Computed values

According to PBEsol ΔSCF on r2SCAN+rVV10 geometries, a surface O atom (bonded to 2 Hf, and to Zr of the adsorbate; 1.4 Å below the adsorbate-free surface's top heavy atom) beside the adsorbed product of the step O-H* + Zr(NMe2)4 → O-Zr(NMe2)3* + HNMe2 on HfO2 (amorphous, 6.7 surface OH per nm²) (areal coverage of 0.84 per square nanometer) (remark: its lab check passed, but had no case like this; one small patch, and a learned potential made the glass; the product may have lower forms) has an O 1s binding energy (referenced to the vacuum level of the adsorbate-free surface, calibrated to one measured line) of 534.51 eV and a binding energy offset of the oxygen 1s photoemission peak from the substrate's own peak of 0.00 eV. At the PBEsol ΔSCF on r2SCAN+rVV10 geometries level, a surface O atom (bonded to H and 2 Al, and to Al of the adsorbate; donating 2 H bonds to O; level with the adsorbate-free surface's top heavy atom; one of 2 alike) beside the adsorbed product of the step O-AlMe2* → O-Al(CH2)* + CH4 (earlier: AlMe3 monomer binds at O-H and loses Me as CH4) on hydroxyl-covered (0001) face of alpha-Al2O3 bearing 15.3 bridged OH groups per square nanometre (areal coverage of 0.73 per square nanometer) (remark: its lab check passed, but had no case like this; the product may have lower forms) shows an O 1s binding energy (referenced to the vacuum level of the adsorbate-free surface, calibrated to one measured line) of 536.04 eV and a binding energy offset of the oxygen 1s photoemission peak from the substrate's own peak of 1.70 eV. At the HSE06 ΔSCF on r2SCAN+rVV10 geometries level, an O atom (in C2H5OSb; bonded to C and Sb) of the adsorbed product of the step O-H* + O-Sb(OEt)2* → (O)2Sb(OEt)* + EtOH (earlier: Sb(OEt)3 binds at O-H and loses OEt as EtOH) on SiO2 (amorphous, 4.1 surface OH per nm²) (areal coverage of 0.69 per square nanometer) (remark: its lab check passed, but had no case like this; one small patch, and a learned potential made the glass; the surface is metastable, as it has a lower form; the product may have lower forms; less sure, as electrons probably drifted into a level that the hole pulls down) shows an O 1s binding energy (referenced to the vacuum level of the adsorbate-free surface, calibrated to one measured line) of 537.01 eV and a binding energy offset of the oxygen 1s photoemission peak from the substrate's own peak of -1.16 eV. According to r2SCAN ΔSCF on r2SCAN+rVV10 geometries, a surface O atom (bonded to Ga, and to Ta of the adsorbate; level with the adsorbate-free surface's top heavy atom) beside reacted TaCl5 (split into Cl4Ta (on Ga and O) and Cl (on Ga)) on pristine β-Ga2O3(010) (areal coverage of 0.73 per square nanometer) (remark: its lab check passed, but had no case like this; the surface is metastable, as it has a lower form; other products may be lower) has an O 1s binding energy (referenced to the vacuum level of the adsorbate-free surface, calibrated to one measured line) of 536.52 eV, a binding energy offset of the oxygen 1s photoemission peak from the substrate's own peak of 0.18 eV, an initial-state component of the O 1s binding energy shift with respect to the substrate line of 0.57 eV and an O 1s XPS shift due to final-state effects, measured from the substrate's own peak of -0.39 eV. At the HSE06 ΔSCF on r2SCAN+rVV10 geometries level, an O atom (in C2H4O2; bonded to C, and to Si of the surface) of reacted acetic acid (inserted into a surface Si-Si bond) on adsorbate-free Si(111) (2×2) surface with adatoms and rest atoms (areal coverage of 0.65 per square nanometer) (remark: the real surface's full reconstruction is left out; other products may be lower) shows an O 1s binding energy (referenced to the vacuum level of the adsorbate-free surface, calibrated to one measured line) of 536.10 eV. According to PBEsol ΔSCF on r2SCAN+rVV10 geometries, an O atom (in C6H17HfN2O; bonded to H and Hf, and to La of the surface; accepting an H bond from O) of the adsorbed product of the step O-Hf(NEtMe)3* + H2O → O-Hf(NEtMe)2(OH)* + HNEtMe (earlier: Hf(NEtMe)4 binds at O-H and loses NEtMe as HNEtMe) on hydroxylated hexagonal La2O3(0001) surface at a coverage of 10.0 OH nm⁻² (areal coverage of 0.83 per square nanometer) (remark: its lab check passed, but had no case like this; one of several forms of this termination; the surface is metastable, as it has a lower form; the product may have lower forms; a little less sure, as it converged slowly) has an O 1s binding energy (referenced to the vacuum level of the adsorbate-free surface, calibrated to one measured line) of 534.88 eV. According to r2SCAN ΔSCF on r2SCAN+rVV10 geometries, a surface O atom (bonded to 2 Ta; 1.9 Å below the adsorbate-free surface's top heavy atom) beside the adsorbed product of the step O-H* + O-AlMe(OiPr)* → (O)2Al(OiPr)* + CH4 (earlier: AlMe2(OiPr) monomer binds at O-H and loses Me as CH4) on Ta2O5 (amorphous, 4.7 surface OH per nm²) (areal coverage of 0.79 per square nanometer) (remark: its lab check passed, but had no case like this; one small patch, and a learned potential made the glass; the surface is metastable, as it has a lower form; the product may have lower forms) has an O 1s binding energy (referenced to the vacuum level of the adsorbate-free surface, calibrated to one measured line) of 534.69 eV, a binding energy offset of the oxygen 1s photoemission peak from the substrate's own peak of -0.54 eV, an initial-state component of the O 1s binding energy shift with respect to the substrate line of -0.52 eV and an O 1s XPS shift due to final-state effects, measured from the substrate's own peak of -0.02 eV. According to PBEsol ΔSCF on r2SCAN+rVV10 geometries, an O atom (in HO3Ru; bonded to Ru, and to Ge of the surface) of reacted RuO4 (split into GeHO3Ru (with GeH from the slab, on Ge) and O (on Ge)) on Ge(100)-(2×1) with the dangling bond of every dimer atom saturated by one H (areal coverage of 0.78 per square nanometer) (remark: its lab check passed, but had no case like this; other products may be lower; less sure, as electrons probably drifted into a level that the hole pulls down) has an O 1s binding energy (referenced to the vacuum level of the adsorbate-free surface, calibrated to one measured line) of 534.12 eV.